formula	space group	case	method	remark	result
a-Ga-Zn-O (cation ratio Ga:Zn = 5:1)	-	interstitial H (charge 0; as H on metal; nearest metals Ga at 2.0 Å, Ga at 2.1 Å, Ga at 2.3 Å, Ga at 2.5 Å and Ga at 3.0 Å)	HSE	not checked against measurements; a learned potential made the glass	energy relative to the average of the two neighboring charge states, positive if this configuration is never stable, with only the hydride counted at -1 2.31 eV
amorphous In-Ga-Zn-O (In:Ga:Zn = 3:1:1)	-	In atom (with a share of the trapped electrons; neighbours O at 2.14, 2.15, 2.23 and 2.41 Å; nearest metal In at 2.85 Å; 4.0 Å from the defect) at interstitial H (charge -1; as a hydroxyl; nearest metals Zn at 2.3 Å, In at 2.5 Å, Zn at 2.5 Å, In at 2.7 Å and In at 3.0 Å)	HSE06 ΔSCF on r2SCAN geometries	not checked against measurements; a learned potential made the glass; metals trap two of the electrons, and in HSE06 such forms are almost never as stable as charge +1; without the cell's charged background, about 0.2 eV higher per unit of positive charge	ΔBE(In 3d) relative to the In mean in the defect-free film -0.52 eV
MgZnO2 (Pmc21) with 6.25% of the Mg sites occupied by Ce (1.3×10²¹ cm⁻³)	-	ordered alloy, periodic array of neutral dopants, at the undoped r2SCAN lattice, no spin-orbit coupling	TASK on r2SCAN geometries	not checked against measurements	mean energy of the second-lowest majority-spin Ce f level in the conduction band (above the valence band edge) 4.75 eV; bottom of the second-lowest majority-spin Ce f level in the conduction band (above the valence band edge) 4.58 eV; top of the second-lowest majority-spin Ce f level in the conduction band (above the valence band edge) 4.78 eV; filling of the second-lowest majority-spin Ce f level in the conduction band 4.0 %; share on Ce of the second-lowest majority-spin Ce f level in the conduction band 69 %
h-BN	P63/mmc	O–vacancy complex (O_N–V_B), at the measured lattice, charge -1, C2v symmetry, atom: the defect's O, with 2 B as neighbours	GGA-PBEsol	-	Einstein frequency along the stiffest axis (all other atoms fixed) 977 1/cm
O on N's site with added H near the interface of Al2O3 on GaN(0001)	-	0.9 Å into the GaN from interface 1, the Ga face, (0001), of GaN against Al2O3	r²SCAN	one site in one model; not checked against measurements	H dissociation energy to an interstitial site 5.1 Å into GaN, EF at EV of GaN (positive if bound) 0.83 eV; ΔEb (positive if bound) with respect to H_i 5.1 Å deep in the GaN, EF at midgap(GaN) 0.83 eV; binding energy of H (positive for bound) referenced to the H interstitial 5.1 Å deep in GaN, EF at the conduction-band minimum of GaN 1.32 eV
isolated Ga atom on defective free-standing ML InSe (one V_Se, upper face)	-	-	HSE06+rVV10 on r2SCAN+rVV10 geometries	not checked against measurements; a lower state that displaces an atom of the sheet isn't counted	energy barrier for passing through the monolayer from its lowest-energy site 1.94 eV
amorphous In-Zn oxide (In:Zn = 1:1)	-	O atom (neighbours Zn at 1.94 Å (which has 4 O), Zn at 2.04 Å (4 O), In at 2.17 Å (6 O), In at 2.45 Å (4 O); 3.85 Å from the defect) at an O vacancy (charge 0; the missing O was bonded to 1 In and 2 Zn; nearest metals Zn at 1.7 Å, In at 1.8 Å, Zn at 2.3 Å, Zn at 3.4 Å and Zn at 3.5 Å)	LAK with a full core hole on r2SCAN geometries	such values missed their lab check; a learned potential made the glass; the structure isn't a minimum in HSE06	O K-edge XANES onset shift (same atom, with defect minus without) -0.08 eV; O K-edge XANES centroid shift (same atom, with defect minus without) 0.06 eV
AlN(0001) with 0.75 F per top-layer Al atom	-	surface F atom (bonded to Al; level with the adsorbate-free surface's top heavy atom; one of 3 alike) beside intact adsorbed EtOH, coverage 1.00 per nm²	PBEsol ΔSCF on r2SCAN+rVV10 geometries	its lab check passed, but had no case like this; the slab has an unscreened polarization field; the slab's own field lowers the top's lines by roughly 0.55 eV against the substrate's; a bond of the surface opens	F 1s core ionization energy (relative to the vacuum level of the surface with no adsorbate, calibrated using one experimental peak) 690.54 eV
hydroxyl-covered monoclinic HfO2(001) with a bridging OH density of 7.6 × 10¹⁴ cm⁻²	-	surface Hf atom (bonded to 6 O, and to Cl of the adsorbate; 1.1 Å below the adsorbate-free surface's top heavy atom) beside reacted HCl (split into Cl (on Hf) and H (on O)), coverage 0.95 per nm²	PBEsol ΔSCF on r2SCAN+rVV10 geometries	its lab check passed, but had no case like this; its calibration, in a metal, may not carry over; other products may be lower; less sure for a transition metal in a compound	Hf 4f7/2 core ionization energy (relative to the vacuum level of the surface with no adsorbate, calibrated using one experimental peak) 21.42 eV
zinc-blende GaAs	F-43m	Cu on Ga's site next to Te on As's site, charge -1	r²SCAN	-	average partial charge from Bader analysis of 3 arsenic atoms 3.0 Å away from the defect center -0.60 e; average partial charge from Bader analysis of 3 gallium atoms 3.3 Å away from the defect center 0.64 e; average partial charge from Bader analysis of 5 gallium atoms 4.1 Å away from the defect center 0.66 e; average partial charge from Bader analysis of 3 gallium atoms 4.9 Å away from the defect center 0.66 e
zinc blende Zn0.67Mg0.33O doped with Y on 12.5% of cation sites, charge-compensated by cation vacancies on 6.25% of cation sites	-	stress-free, one quasi-random Zn23Mg16Y6O48 cell	r²SCAN	not checked against measurements	cell length a 4.597 angstrom
bixbyite In2O3(111) with a fluorinated surface holding 10.1 F per nm²	-	etch step *InF3 + *O + HF(g) + H2O(g) → *InF3-F + *O-H + H2O(g) (HF splitting its H-F bond over InF3 and O, with H2O as the proton's relay), at a site with one In that starts bonded to O at 2.09, O at 2.17, O at 2.29, F at 2.11, F at 2.16 and F at 2.24 Å, 1.78 nm² cell	rev-vdW-DF2//r2SCAN+rVV10	not checked against measurements; a surface atom is also pulled from its site; the surface has many forms, and lower ones may exist	E_rxn (non-interacting products minus non-interacting reactants) -0.14 eV; ΔE_rxn from isolated reactants to adsorbed products (before desorption) -1.05 eV; desorption energy E_des of the volatile product 0.90 eV
(0001)-oriented wurtzite-phase ZnO, surface-hydroxylated to 5.6 bridging OH groups/nm²	-	C atom (bonded to 3 F and C; one of 2 alike) of intact adsorbed hexafluoroacetylacetone (enol), coverage 0.92 per nm²	HSE06 ΔSCF on r2SCAN+rVV10 geometries	its lab check passed, but had no case like this; the slab has an unscreened polarization field; the slab's own field lowers the top's lines by roughly 0.2 eV against the substrate's; a bond of the surface opens	C 1s core ionization energy (relative to the vacuum level of the surface with no adsorbate, calibrated using one experimental peak) 295.43 eV
N-on-C substitutional center near the interface of SiO2 with the polar basal planes of 4H-SiC	-	3.9 Å into the 4H-SiC from interface 1, the Si face, (0001), of 4H-SiC against SiO2	r²SCAN	one site in one model; shallow levels aren't counted	stable charge state across the 4H-SiC band gap 1 e
monoclinic Ga2O3	-	Ga-site Sr (Sr_Ga), octahedral Ga site, charge -1, no free-carrier scattering, 1e20 defects/cm³, averaged over directions	r2SCAN + T-matrix and Boltzmann transport	this method missed its lab check on dopants that give free carriers; the defect's scattering is probably a little low	κ_lat(200 K) 20.8 W/mK; κ_lat(400 K) 10.7 W/mK; κ_lat(600 K) 7.37 W/mK
amorphous LaAlO3	-	reaction La-O + HCl → La-Cl + H-O of one molecule with one La-O bond, at one 2.5 Å bond picked for a low transition state, with the attacked La bonded to 6 O, and the leaving O to 1 Al and 3 La at angles of 91°, 111° and 141° to the bond	PBE0-D3(BJ) on r2SCAN+rVV10 geometries	the same calculation in r2SCAN+rVV10 missed its lab check on reaction energies; a learned potential made the glass; other bonds change too; the search is unsure in glasses with a metal; the molecule falls apart with no barrier	E(product) − E(empty glass) − E(free molecule) -1.37 eV
gas-phase addition Mo((CH3)3CN)2(N(CH3)2)2 + SiH4 → MoH(SiH3NC(CH3)3)((CH3)3CN)(N(CH3)2)2	-	-	PBE0-D3(BJ)//ωB97X-D3(BJ)	not checked against measurements; part of the path wasn't followed, so the barrier may be higher	H(TS) − H(separated reactants) at 298 K on the singlet (S = 0) surface 62.1 kJ/mol
amorphous In-Ga-Zn oxide (In:Ga:Zn = 3:2:1)	-	O atom (bonded to 1 In, 1 Ga and 2 Zn at 1.91 to 2.14 Å), defect-free, quenched sample 3	HSE06 on r2SCAN geometries	such values missed their lab check; a learned potential made the glass	electric quadrupole coupling constant C_Q of the O-17 nucleus -1.72 MHz
HfO2 (polar orthorhombic Pca2₁) doped with Er on 6.25% of the cation sublattice and charge-balanced by vacancies on 1.56% of O sites	-	(001) film at 0% biaxial strain, one quasi-random Hf30Er2O63 cell, uniform polarization reversal with oxygen crossing the cation planes, through Pbcm	GGA-PBEsol	the same calculation in r2SCAN+rVV10 missed its lab check; real films switch at far lower fields	intrinsic coercive field from the maximum slope of the switching path, forward 19.2 MV/cm; Ec,int from the path's maximum slope, backward direction 18.8 MV/cm
Ta4N5	I4/m	dissolved Sc, rich limits set by the pure elements or spontaneous vacancies, ignoring other compounds	r²SCAN	not checked against measurements; this route is in doubt	equilibrium interstitial diffusion activation energy Q in the Ta-rich limit, measured from its lowest-energy site 5.49 eV; equilibrium interstitial diffusion activation energy Q in the N-rich limit, measured from its lowest-energy site 7.45 eV
α-quartz GeO2	P3121	Pd migration by the interstitial mechanism, path: the lowest for long-range travel along one line, charge 0	GGA-PBEsol	a rival form or path lies close; not checked against measurements	migration volume (positive if pressure raises the barrier) 1.3 Å^3; strain derivative of the migration barrier for biaxial strain in the (001) plane (tensile positive) -13 meV/%; minimum strain derivative of the migration barrier over orientations, uniaxial stress along [100] (tensile strain positive) -33 meV/%; upper limit over orientations of the slope of hopping barrier versus tensile strain, uniaxial loading along [100] 10 meV/%
ferroelectric Pca2_1 HfO2(001) film sandwiched between Ti-terminated TiN(111) electrodes under short-circuit conditions	-	8 cation planes thick, rock-salt TiN strained to fit the film, abrupt single-domain model, polarization counted from cubic fluorite, with 1/2 O removed for each outermost cation at its top interface, polarized away from the top interface, planes counted from the interface that the polarization points away from	r2SCAN+rVV10	not checked against measurements	N(EF) in cation plane 1 0.41 per eV per cation; N(EF) in cation plane 2 0.014 per eV per cation; N(EF) in cation plane 3 0.0016 per eV per cation; N(EF) in cation plane 4 0.00014 per eV per cation; N(EF) in cation plane 5 0.00012 per eV per cation; N(EF) in cation plane 6 0.0015 per eV per cation
a-GeSe2	-	reaction Se-Se + H2 → Se-H + H-Se of one molecule with one Se-Se bond, at one 2.34 Å bond picked as typical, with the attacked Se bonded to 1 Se and 1 Ge, and the leaving Se to 1 Se and 1 Ge at an angle of 102° to the bond	r2SCAN+rVV10	a learned potential made the glass	zero-point contribution to the precursor-state energy (referenced to the gas-phase molecule and pristine glass) 0.11 eV; ZPE correction to the reaction energy (from the gas-phase molecule and pristine glass) 0.12 eV
2×1-reconstructed Si(100) slab with both atoms of every dimer singly F-terminated	-	C atom (in C4F5; bonded to 2 F and C; C-F 1.31 Å, C-C 1.33 Å) of reacted hexafluorobutadiene (split into C4F5 (on Si) and F (on Si)), coverage 0.85 per nm²	r2SCAN+rVV10	other products may be lower	vertical distance above the highest heavy atom of the adsorbate-free surface 2.0 angstrom